| crystal | space group | case | method | remark | vacuum work function [eV] |
|---|---|---|---|---|---|
| Hf2Nb2CN3(110) surface | P2/m, no. 10 | thickness t = 5.3 Å | DFT (PBEsol) | - | 3.7 |
| Ga-Al compound Ga8Al3 | C2/m, no. 12 | (100) face, thickness t = 4.3 Å | r2SCAN meta-GGA | doubtful | 4.5 |
| ordered Hf0.5Ti1.5Cu(110) surface | P4mm, no. 99 | thickness t = 6.3 Å | HISS | - | 4.0 |
| Ti-Ta-Nb compound TiTaNb | I4mm, no. 107 | (100) face, thickness t = 6.5 Å | DFT (PBEsol) | doubtful: the cells may differ in a second way, such as a distortion that only some of them made, so their differences needn't come from the stated change | 3.8 |
| TaAl6 | I4/mmm | (101) surface, 8.4 Å film | r2SCAN+SOC | - | 4.0 |
| SrGaP (strontium gallium phosphide) | Pnma, no. 62 | (100) face, thickness t = 10.8 Å | DFT (PBEsol) | doubtful | 3.7 |
| NbIr4Al5 | P4/mmm | (110) surface, 6.3 Å film | r2SCAN meta-GGA | - | 4.8 |
| D019 WIr3(10-10) surface | P63/mmc, no. 194 | thickness t = 19.0 Å | HSE06 hybrid DFT | - | 5.1 |
| Mg2Y3 | P4/mmm | (101) surface, 10.9 Å film | HSE12s | - | 3.2 |
| V-Ir-Al compound VIr2Al8 | Immm, no. 71 | (001) face, thickness t = 11.1 Å | DFT-LDA | - | 4.6 |
| Ag-Al compound Ag4Al | I4/m, no. 87 | (101) face, thickness t = 10.2 Å | HSE06 hybrid DFT | - | 4.1 |
| Au-Sn compound Au2Sn | I4/mmm, no. 139 | (001) face, thickness t = 12.7 Å | r2SCAN meta-GGA | - | 4.6 |
| ordered Hf0.5Zr0.5Se0.5Te1.5 | Cm, no. 8 | two-dimensional crystal, thickness 1 layer | rVV10 | - | 4.9 |
| Mg5La4Y | P4/mmm | (101) surface, 11.4 Å film | r2SCAN meta-GGA | - | 3.0 |
| Y3Ge2Si2(001) surface | C2/m, no. 12 | thickness t = 6.7 Å | DFT-LDA | - | 3.1 |
| Ta-Ni compound Ta3Ni2 | I4/mmm, no. 139 | (110) face, thickness t = 6.7 Å | DFT-LDA | - | 4.8 |
| Ti-V-W compound TiV5W6 | Immm, no. 71 | (001) face, thickness t = 19.5 Å | rMS-RPBEl | - | 4.8 |
| ErFe2B2 (erbium iron boride) | I4/mmm, no. 139 | (100) face, thickness t = 3.6 Å | DFT (PBEsol) | - | 3.1 |
| La4N2O | R-3m | (11-20) surface, 5.4 Å film | r2SCAN meta-GGA | - | 2.4 |
| Fe2Pt3 | Fdd2 | (010) surface, 9.7 Å film | HSE06 hybrid DFT | doubtful: the cells may differ in a second way, such as a distortion that only some of them made, so their differences needn't come from the stated change | 4.4 |
| NiPSe3 | R-3 | sheet, 2 layers | optB88-vdW | not the ground state | 5.0 |
| TaNb2O6 (tantalum niobium oxide) | P42/mnm, no. 136 | (001) face, thickness t = 17.5 Å | HSE06 hybrid DFT | - | 3.1 |
| Sc-Ag-Sn compound ScAgSn | P-6m2, no. 187 | (11-20) face, thickness t = 9.3 Å | r2SCAN meta-GGA | - | 4.3 |
| Hf3Zr2C5 | I4/mmm | (110) surface, 4.6 Å film | r2SCAN+SOC | - | 3.0 |
| Ta-W-Co compound TaWCo4 | P63mc, no. 186 | (10-10) face, thickness t = 8.1 Å | HSE06 hybrid DFT | - | 4.4 |
| Fe5WSi4 (iron tungsten silicide) | - | film with its surfaces parallel to the (110) planes, thickness t ≈ 8 Å (ordered-cell indices), Os substitution at the outermost Fe sites | BEEF-vdW | - | 5.1 |
| YbCuAs2 (ytterbium copper arsenide) | P4/nmm, no. 129 | (100) face, thickness t = 3.9 Å | HSE06 hybrid DFT | - | 4.8 |
| BaCaSb (barium calcium antimonide) | P4/nmm, no. 129 | (100) face, thickness t = 4.9 Å | DFT-LDA | - | 2.5 |
| Ir-Ni compound Ir3Ni | P-6m2, no. 187 | (11-20) face, thickness t = 4.0 Å | DFT (PBEsol) | - | 5.0 |
| Pt4CuSn | C2/m | (100) surface, 8.8 Å film | r2SCAN+SOC | - | 5.1 |
| pilsenite (Bi4Te3) | R-3m | (11-20) surface, 6.7 Å film | DFT-LDA | - | 4.6 |
| Mg4PtPdGe2 (magnesium platinum palladium germanide) | P-6m2, no. 187 | (11-20) face, thickness t = 6.6 Å | optB88-vdW | - | 4.0 |